Within HSE06 on r2SCAN geometries, an In atom (neighbours O at 2.07, 2.07, 2.08, 2.09 and 2.18 Å; nearest metal Zn at 3.22 Å; 2.63 Å from the defect) at interstitial H (charge +1; as a hydroxyl; nearest metals Zn at 2.4 Å, In at 2.6 Å, In at 2.7 Å, In at 2.7 Å and Zn at 3.0 Å) in amorphous In-Zn oxide (In:Zn = 2:1) (remark: such values missed their lab check, which had only other elements; a learned potential made the glass; includes a lasting rearrangement of the glass) is found to have a ¹¹⁵In quadrupolar coupling constant C_Q of 180 MHz and an electric field gradient asymmetry parameter of 0.64.
Within r2SCAN meta-GGA, an In atom (bonded to 5 O; 2.82 Å from the defect) at an O vacancy with one H 3.4 Å away (charge -1; as H on metal; the missing O was bonded to 2 In, 1 Ga and 1 Zn; the metals nearest to the vacant site are In at 1.9 Å, In at 1.9 Å, In at 2.5 Å, Zn at 2.5 Å and Ga at 3.3 Å) in amorphous mixed oxide of indium, gallium and zinc in the atomic proportions 3:1:1 (remark: not checked against measurements; a learned potential made the glass; metals trap two of the electrons, and in HSE06 such forms are almost never as stable as charge +1; without the cell's charged background, about 0.2 eV higher per unit of positive charge; with the core hole its sign may differ) is found to have an In 1s BE shift (initial state only) vs. mean In BE of the defect-free film of -0.49 eV and an In 1s binding energy shift in the initial-state approximation, relative to the same atom without the defect of -0.72 eV.
a near-interface V_Ga at SiO₂/GaN(1-100) (GaN side of interface 2, d = 0.6 Å, NN = 3 N + 1 O) was studied in HISS (remark: one site in one model; includes a wider rearrangement of the stack; not converged with the cell's size; the same calculation in HSE06 missed its lab check), where its Fermi level position above the GaN VBM where the stable charge state changes between 0 and -3 equals 3.52 eV.
AlGaTe₃ quintuple layer of α-In₂Se₃ type (Te-Ga-Te-Al-Te from the top) (optimized from a polar initial structure, lower metal tetrahedrally and upper metal octahedrally coordinated) was studied in DFT (PBEsol) (remark: not checked against measurements; rough, as the gap is nearly or fully closed; the polar form is unstable; another form is lower than the polar one), where its valence band edge referenced to the upper vacuum level equals -5.130 eV and its EC − E_vac,top equals -5.010 eV.
Within RPBE on r2SCAN geometries, Re diffusing by the vacancy mechanism in divanadium nitride (P-31m, no. 162) (substituting for V, as a complex with a vacant V site) (remark: not checked against measurements; activation energies built on it missed their lab check) is found to have a barrier to migration parallel to the (001) plane of 3.28 eV, an upper limit on the migration energy for diffusion in all three dimensions of 3.34 eV and an E_saddle,max (solute hops) − E_min (solute–vacancy pair) of 3.28 eV.
substitutional F on the O site in amorphous Ga-Zn-O (Ga:Zn = 1:2) (O site originally coordinated by Ga (1.85 Å) and three Zn (2.01, 2.01, 2.10 Å), EF at the CBM, referenced to ½F₂ and ½O₂) was studied in HISS (remark: a learned potential made the glass; not checked against measurements; one site in one model; may include the glass's own relaxation), where its E^f (q = +1) equals 0.32 eV and its E^f (q = -1) equals -0.31 eV.
thermal ALD of ScSi on Sc/Si-terminated ScSi(010) (axes c < a < b) from Sc(Me-amd)3, then Si2H6 (doses: 10 Pa for 2 s then 100 Pa for 10 s, with 5 s purges, Me-amd: N,N'-dimethylacetamidinate) was studied in a mean-field microkinetic model on RPBE//rev-vdW-DF2 (worse than guessing on published processes) (remark: this model missed its lab check; the model has no silicide that is richer in Si; the model has no sink for the precursor's carbon, so any that stays limits growth; no growth of ScSi; that may be false, as this functional puts deposition too far uphill), where its net number of Sc atoms deposited per unit area per cycle at 100 °C equals 0.00 atoms/nm², its net number of Sc atoms deposited per unit area per cycle at 200 °C equals 0.00 atoms/nm², its net number of Sc atoms deposited per unit area per cycle at 300 °C equals 0.00 atoms/nm² and its net number of Sc atoms deposited per unit area per cycle at 400 °C equals 0.00 atoms/nm².
the splitting of an acac ligand from adsorbed Ru(acac)3, giving adsorbed Ru(acac)2 and co-adsorbed acac, on the ruthenium (10-15) surface precovered with 1.2 acac per square nanometre (1.69 nm² cell, acac: acetylacetonate) was studied in harmonic transition-state theory on RPBE//rev-vdW-DF2 (remark: the barrier may be far too high, as the path may not begin at the reactant's lowest pose; may be too fast, as any rise to the separated fragments isn't counted), where its log10 of the reactive sticking probability at 300 °C, assuming no blocking by the layer equals -21.4.
Within rev-vdW-DF2//r2SCAN+rVV10, the reaction H2(g) + Cl* → H* + HCl(g) (exchange with a surface group; the molecule's H atom bonds to the surface group's Cl atom, and the rest of the molecule stays on the surface) at a surface In atom on otherwise clean InSb(110) (a neighbouring Sb bears H, 1.80 nm² cell) (remark: not checked against measurements) is found to have a pre-reaction adsorption energy, negative when bound of -0.07 eV, a net reaction energy including product desorption, from separated reactants to separated products of 1.27 eV, a product-complex energy relative to the separated reactants (products adsorbed, not yet desorbed) of 0.85 eV and a desorption energy of the gaseous product of 0.42 eV.
F_S in stibnite antimony trisulfide (4c site, 3-fold coordinated by antimony, average site–Sb distance 2.75 Å) was studied in r2SCAN+rVV10 with HSE06 band edges (remark: this method missed its lab check), where its (+/−) CTL above the VBM equals 1.35 eV and its (+/−) CTL below the CBM equals 0.48 eV.
an O vacancy with added NH near the interface of nitrided SiO2 on the polar faces of 4H-SiC (0.9 Å into the amorphous SiO2 from interface 1, the Si face, (0001), of 4H-SiC against nitrided SiO2) was studied in r2SCAN meta-GGA (remark: one site in one model; one charge is only metastable; the passivant doesn't stay bonded at the defect; includes a wider rearrangement of the stack; the same calculation in HSE06 missed its lab check), where its thermodynamic transition level ε(0/-1) relative to the 4H-SiC valence band maximum equals 3.13 eV and its thermodynamic transition level ε(0/-2) relative to the 4H-SiC valence band maximum equals 2.61 eV.
Within DD-PBE0 on r2SCAN geometries, an interstitial Sc in porous organosilicate glass (SiCOH) (methyl:Si ratio 2:3) (in the 0 charge state, mean over the most stable site of each cell) (remark: not checked against measurements; the glass is a bond-switching model) is found to have a solution energy (atomic Sc reference) of -1.97 eV.
Within DFT (PBEsol), interfacial diffusion of Y at the Rh(111)/α-Al₂O₃(0001) coincidence interface with Al termination (3:1 surface unit cells, twist angle 30°, in-plane strain in Al₂O₃ of -2.2% and -2.2%) (remark: the same calculation in r2SCAN missed its lab check; an idealized interface; the cell's two interfaces act on each other across the thin layer) is found to have a substitutional Y energy relative to the most stable Y site there of 0.01 eV and an energy of the Y_Rh–v_Rh pair above the most favourable Y configuration there of 0.00 eV.
The ligand transfer F* + AlH(CH3)2 → H* + AlF(CH3)2, which hands H to a top Al atom (originally bonded to 6 F) on α-AlF₃(01-12) at the hexacoordinated surface site (1.92 nm^2 surface supercell) was studied in ωB97M-V//r2SCAN+rVV10 (remark: not checked against measurements), where its binding energy of the reactant on the surface before reaction (negative if bound) equals -2.45 eV, its reaction energy ΔE = E(separated products) − E(separated reactants) equals -0.01 eV, its final-state energy before desorption, relative to the separated reactants equals -2.82 eV and its product desorption energy equals 2.81 eV.
Within RPBE//r2SCAN+rVV10, the reaction C2H5* + H* → C2H6(g) (recombinative desorption) at a threefold atom at the trench's edge and the dimer atom that it bears (Ga-C2H5 and As-H) on otherwise bare β2(2×4)-reconstructed GaAs(001) surface (periodic surface cell, 2.55 nm²) (remark: r2SCAN+rVV10 missed its lab check on barriers; a higher saddle may lie on the way; the surface rearranged as it relaxed) is found to have a reaction barrier of 1.61 eV and a reverse barrier height with respect to the products in their adsorbed state of 2.05 eV.
C on B's site next to Mg on B's site in h-BN (P63/mmc) (at the measured lattice, charge -1, spin 1/2, about C1 symmetry, nucleus: B with 3 N at 1.40 to 1.49 Å, 2.46 Å from the atom with the most spin) was studied in DD-PBE0 on HSE06 geometries (remark: this charge is never the stable one), where its a_iso(¹¹B) equals 8.14 MHz, its axial part b of the boron-11 hyperfine tensor (where A∥ = a + 2b) equals 7.63 MHz, its CQ(¹¹B) equals 2.95 MHz and its N↑ − N↓ in the atom's Voronoi cell equals 0.114 electrons.